{"formula": "Ti-Pd-Cu compound TiPd7Cu4", "sg": "P-3m1", "case": "(10-10) facet, 3.7 Å slab", "xc": "EAM (force field)", "surface energy [J/m²]": 1.79}
{"formula": "Sc2Ti2Ge2N", "sg": "I4/mmm", "case": "(100) surface, 4.0 Å film", "xc": "r2SCAN", "surface energy [J/m²]": 1.65}
{"formula": "Nb2MnPd", "sg": "P4/mmm", "case": "(110) surface, 8.1 Å film", "xc": "HSE03", "remark": "doubtful: it includes the strain energy of another functional's geometry", "surface energy [J/m²]": 2.30}
{"formula": "Sc-Pt-Au-Ag compound Sc4Pt2AuAg", "sg": "R-3m", "case": "(11-20) facet, 11.7 Å slab", "xc": "PBEsol", "surface energy [J/m²]": 1.28}
{"formula": "BaLaNO(010)", "sg": "Pca21", "case": "8.6 Å slab", "xc": "r2SCAN", "surface energy [J/m²]": 0.44}
{"formula": "Mn-Pt-Cu compound MnPt3Cu", "sg": "Cmcm", "case": "(001) facet, 7.7 Å slab", "xc": "HSE06", "remark": "not the ground state; doubtful: it includes the strain energy of another functional's geometry", "surface energy [J/m²]": 1.85}
{"formula": "Ti-Ir-In compound TiIr2In", "sg": "P4/mmm", "case": "(110) facet, 4.2 Å slab", "xc": "r2SCAN+rVV10", "surface energy [J/m²]": 2.23}
{"formula": "TaNbMoP3", "sg": "Amm2", "case": "(010) surface, 4.9 Å film", "xc": "PBEsol", "remark": "doubtful: the cells may differ in a second way, such as a distortion that only some of them made, so their differences needn't come from the stated change", "surface energy [J/m²]": 2.54}
{"formula": "In3Al2P5 (indium aluminum phosphide)", "sg": "C2/m", "case": "(010) facet, 5.6 Å slab", "xc": "r2SCAN", "surface energy [J/m²]": 0.67}
{"formula": "YWB4 (yttrium tungsten boride)", "sg": "Pbam", "case": "(010) facet, 5.8 Å slab", "xc": "MACE-MPA-0 (machine-learned potential)", "surface energy [J/m²]": 2.28}
{"formula": "Pd-Cu-In compound Pd8CuIn2", "sg": "C2/m", "case": "(100) facet, 13.3 Å slab", "xc": "PBEsol", "surface energy [J/m²]": 1.55}
{"formula": "Ca-Mg-Cu compound CaMg3Cu3", "sg": "P63/m", "case": "(0001) facet, 10.6 Å slab", "xc": "HSE06", "remark": "doubtful: it includes the strain energy of another functional's geometry", "surface energy [J/m²]": 0.84}
{"formula": "Be-Hf compound Be2Hf", "sg": "P6/mmm", "case": "(11-20) facet, 7.5 Å slab", "xc": "HSE06", "remark": "doubtful: it includes the strain energy of another functional's geometry", "surface energy [J/m²]": 2.77}
{"formula": "CsC2N5", "sg": "C2/c", "case": "(001) surface, 6.0 Å film", "xc": "PBEsol", "surface energy [J/m²]": 0.05}
{"formula": "GaAl2N3 (gallium aluminum nitride)", "sg": "P31m", "case": "(10-10) facet, 4.7 Å slab", "xc": "HSE06", "remark": "doubtful: it includes the strain energy of another functional's geometry", "surface energy [J/m²]": 2.27}
{"formula": "Sc-Ag-Al compound Sc2Ag2Al", "sg": "Cmmm", "case": "(110) facet, 8.4 Å slab", "xc": "LDA", "remark": "doubtful: it includes the strain energy of another functional's geometry", "surface energy [J/m²]": 1.69}
{"formula": "Fe-Cu-Al compound FeCu2Al4", "sg": "I4/mmm", "case": "(101) facet, 7.6 Å slab", "xc": "WC", "remark": "doubtful: it includes the strain energy of another functional's geometry", "surface energy [J/m²]": 1.81}
{"formula": "GaAl4P4As(100)", "sg": "Imm2", "case": "3.9 Å slab", "xc": "HSE06", "surface energy [J/m²]": 0.73}
{"formula": "Ni2Cu", "sg": "C2/c", "case": "(001) surface, 4.0 Å film", "xc": "HSEsol", "remark": "doubtful: it includes the strain energy of another functional's geometry", "surface energy [J/m²]": 1.52}
{"formula": "Fr4RbBr5 (francium rubidium bromide)", "sg": "Immm", "case": "(010) facet, 10.9 Å slab", "xc": "PET-MAD-S 1.6+D3(BJ) (machine-learned potential)", "surface energy [J/m²]": 0.14}
{"formula": "Ta-Nb-Mo compound TaNb6Mo2", "sg": "C2/m", "case": "(100) facet, 9.7 Å slab", "xc": "r2SCAN", "surface energy [J/m²]": 2.94}
{"formula": "Ta-W-Cu compound Ta2WCu", "sg": "P4/mmm", "case": "(110) facet, 6.9 Å slab", "xc": "HSE06", "remark": "doubtful: it includes the strain energy of another functional's geometry", "surface energy [J/m²]": 2.70}
{"formula": "InGa2BAs4", "sg": "R3m", "case": "(11-20) surface, 3.9 Å film", "xc": "HSE06", "remark": "doubtful: it includes the strain energy of another functional's geometry", "surface energy [J/m²]": 0.31}
{"formula": "Hf-Au-Ga compound Hf3AuGa3", "sg": "C2/m", "case": "(100) facet, 9.6 Å slab", "xc": "r2SCAN", "surface energy [J/m²]": 1.80}